{"compound": "Sr4O3F2", "space_group": "No. 12", "method": "PBEsol+D3", "average electron effective mass [mₑ]": 0.46}
{"compound": "TaTiN", "space_group": "P4/nmm", "method": "r2SCAN", "volume per atom [A^3/atom]": 12.6}
{"compound": "V2CuGa", "space_group": "No. 123", "method": "HSE06", "elastic stiffness constant C13 [GPa]": 133.6, "elastic stiffness constant C33 [GPa]": 262.0, "elastic stiffness constant C44 [GPa]": 119.4, "Poisson's ratio from the Hill-averaged bulk and shear moduli": 0.343}
{"compound": "BaCaMo4O8", "space_group": "No. 38", "method": "PBEsol+DMFT", "largest long-lived d-shell local moment in the paramagnetic state [Bohr magnetons]": 0.706, "maximum short-time (τ = 0) d-shell moment [Bohr magnetons]": 1.724, "quasiparticle mass enhancement": 2.644}
{"compound": "BeCd2STe2", "space_group": "I-4m2", "method": "LDA", "lowest optical-branch frequency at the BZ center (negative for an imaginary mode) [cm^-1]": 47.82}
{"compound": "Ta4Mo3", "space_group": "No. 191", "method": "HSE06", "bulk modulus B_0 [GPa]": 232}
{"compound": "ScIr2In", "space_group": "No. 123", "method": "PET-OMat-S (machine-learned potential)", "G_VRH [GPa]": 71.12, "E_Hill [GPa]": 187.8, "elastic stiffness constant C11 [GPa]": 240.9, "elastic stiffness constant C12 [GPa]": 123.9, "elastic stiffness constant C13 [GPa]": 150.9, "elastic stiffness constant C33 [GPa]": 232.3}
{"compound": "LuRbO2", "space_group": "R-3m", "method": "MS2", "computed electronic band gap [eV]": 0.98}
{"compound": "Pt2Cu2AsPS4", "space_group": "No. 8", "system": "at 8 GPa", "method": "r2SCAN", "volume per atom [A^3/atom]": 16.1}
{"compound": "V2RhPt", "space_group": "No. 123", "method": "r2SCAN", "N(E) within ~0.4 eV of E_F [states/eV per atom]": 0.842}
{"compound": "TiPt2S3Se3", "space_group": "Cm", "system": "-2.25% biaxial strain in the (001) plane, other dimensions held", "method": "RS-DDH", "computed electronic band gap [eV]": 0.74}
{"compound": "arsenopyrite-type iridium pernitride", "system": "+1.2% biaxial strain in the (010) plane", "method": "PBEsol", "volume per atom [A^3/atom]": 9.2}